Crystal	Symmetry	Theory	Remark	Result
Co3 Mn2 Ni3	P-4m2	PET-OMat-S (machine-learned potential)	-	elastic tensor component C44 132.8 GPa; ν_VRH 0.240
Cd1 Ga1 In1 Se4	I-4	PET-OMAD-S+D3(BJ) (machine-learned potential)	-	elastic tensor component C44 27.76 GPa; highest phonon frequency at q = 0 for the cell used in the calculation 256.6 cm^-1; ν_VRH 0.296; polycrystalline longitudinal sound velocity 3.414 km s⁻¹; transverse acoustic velocity vT in polycrystalline form 1.837 km s⁻¹; Debye temperature (elastic) 208.6 K
Al1 In1 O3	R3c	GGA-PBEsol	-	elastic tensor component C44 92.84 GPa; highest phonon frequency at q = 0 for the cell used in the calculation 674.9 cm^-1; ν_VRH 0.264; polycrystalline longitudinal sound velocity 7.153 km s⁻¹; transverse acoustic velocity vT in polycrystalline form 4.049 km s⁻¹; Debye temperature (elastic) 618.0 K
La1 Na1 O1 Se1	R3m	SevenNet-0+D3(BJ) (machine-learned potential)	doubtful: the cell is unstable against strain in DFT	elastic tensor component C44 17.11 GPa
C3 In1 Nb4	P63/mmc	MACE-MPA-0 (machine-learned potential)	-	elastic tensor component C44 114.4 GPa; ν_VRH 0.283
Ag6 Sc1 Zr1	P-6m2	MACE-MPA-0 (machine-learned potential)	-	elastic tensor component C44 35.19 GPa; highest phonon frequency at q = 0 for the cell used in the calculation 166.3 cm^-1; ν_VRH 0.335; polycrystalline longitudinal sound velocity 3.834 km s⁻¹; transverse acoustic velocity vT in polycrystalline form 1.908 km s⁻¹; Debye temperature (elastic) 239.6 K
Ge1 N6 Si2 Zn3	P31m	PET-MAD-S 1.6+D3(BJ) (machine-learned potential)	-	elastic tensor component C44 81.01 GPa; ν_VRH 0.266; polycrystalline longitudinal sound velocity 7.710 km s⁻¹; transverse acoustic velocity vT in polycrystalline form 4.353 km s⁻¹; Debye temperature (elastic) 654.9 K
Al1 Cd1 In1 O4	R3m	MACE-MPA-0 (machine-learned potential)	-	elastic tensor component C44 30.16 GPa; ν_VRH 0.367; polycrystalline longitudinal sound velocity 5.795 km s⁻¹; transverse acoustic velocity vT in polycrystalline form 2.660 km s⁻¹; Debye temperature (elastic) 382.6 K